DFT results

According to r2SCAN meta-GGA, the (111) surface plane of ThTaC2 [#62] has an electron work function of 3.46 eV.

According to r2SCAN meta-GGA, the (001) surface plane of C54 titanium disilicide has an electron work function of 3.61 eV. Measurements on TiSi2 (Fddd) find a work function of 3.95 eV.